When a C substitutional neighboring a F interstitial defect in c-Si (charge 0, spin 1/2, about Cs symmetry, nucleus: Si with 4 Si at 2.33 to 2.39 Å, 2.39 Å from the atom with the most spin, mean of 2 alike) is calculated with HSE06 (remark: this charge is never the stable one; probably depends on the cell's size), the net spin on the atom (in its Voronoi cell) is 0.043 electrons, the net s spin on the atom (in its PAW sphere) is 0.006 electrons, the net p spin on the atom (in its PAW sphere) is 0.005 electrons and the net d spin on the atom (in its PAW sphere) is 0.003 electrons.
We ran HSE06 on a F interstitial defect neighboring an O interstitial defect in 4H-SiC (4H polytype, charge 0, spin 1/2, about Cs symmetry, nucleus: Si with 1 O at 1.75 Å, 1 F at 1.80 Å and 3 C at 1.89 Å, 2.72 Å from the atom with the most spin) (remark: this charge is never the stable one) and found that its net spin on the atom (in its Voronoi cell) is 0.018 electrons, its net s spin on the atom (in its PAW sphere) is 0.005 electrons, its net p spin on the atom (in its PAW sphere) is 0.011 electrons and its net d spin on the atom (in its PAW sphere) is 0.004 electrons.
When N on O's site next to a vacancy of O in monoclinic ZrO2 (space group P21/c) (charge 0, spin 1/2, on the O site with 4 Zr at a mean 2.21 Å and the O site with 3 Zr at a mean 2.09 Å, about C1 symmetry, nucleus: Zr with 5 O at 2.06 to 2.29 Å and 1 N at 2.09 Å, 3.48 Å from the atom with the most spin) is calculated with PBEsol on HSE06 geometries, the net spin on the atom (in its Voronoi cell) is 0.182 electrons.
When N replacing O in rutile SnO2 (charge +2, spin 1/2, about C1 symmetry, nucleus: Sn with 6 O at 2.01 to 2.20 Å, 2.93 Å from the atom with the most spin) is calculated with DD-PBE0 on HSE06 geometries (remark: this charge is never the stable one), the net spin on the atom (in its Voronoi cell) is 0.010 electrons.
When antisite Si on the N sublattice neighboring a vacant N site in beta-Si3N4 (charge +1, spin 1/2, on the N site with 3 Si at a mean 1.73 Å and the N site with 3 Si at a mean 1.74 Å, about C1 symmetry, nucleus: Si with 3 N at 1.73 Å, with the most spin) is calculated with DD-PBE0 on HSE06 geometries, the net spin on the atom (in its Voronoi cell) is 0.288 electrons.
We ran DD-PBE0 on HSE06 geometries on Mn replacing Hf in baddeleyite-type HfO2 (charge +1, spin 2, about C1 symmetry, nucleus: Hf with 7 O at 2.04 to 2.22 Å, 3.1 Å from the atom with the most spin) (remark: the ground state is unsure) and found that its net spin on the atom (in its Voronoi cell) is 0.003 electrons.
We ran PBEsol on HSE06 geometries on C replacing Si neighboring Ge replacing Si in low quartz (SiO2) (charge +1, spin 1/2, about C1 symmetry, nucleus: Si with 4 O at 1.61 Å, 4.12 Å from the atom with the most spin) and found that its net spin on the atom (in its Voronoi cell) is 0.000 electrons.